First-principles data

Formula & Space group & Case & Functional & Remark & Result \\
\hline
tetragonal RuRhNi$_2$Al$_4$ & P4/mmm, #123 & substitutional silver impurity at the ruthenium site ($\mathrm{Ag_{Ru}}$), 1 in 4 & PBEsol & - & substitutional energy 1.6 eV \\
In3SbTe2 & P-3m1 & (10-10) surface, 11.2 Å film & r2SCAN & - & average nearest-neighbor distance 2.951 angstrom; extent of the slab's atomic coordinates along the surface normal 10.27 angstrom; shortest nearest-neighbor distance 2.889 angstrom \\
trigonal Ti$_3$Ta$_3$C$_4$Si$_2$ & P$\bar{3}$m1, #164 & neutral native carbon interstitial ($\mathrm{C_{i}}$), 48-atom cell, from the pure elements & r²SCAN+SOC & doubtful: it includes the strain energy of another functional's geometry & formation enthalpy 0.3 eV \\
(010) monoclinic SrScCuTe$_3$ surface & P2$_1$/m, #11 & 4.2 Å film & optB88-vdW & doubtful: it includes the strain energy of another functional's geometry & surface energy 0.5 J/m2 \\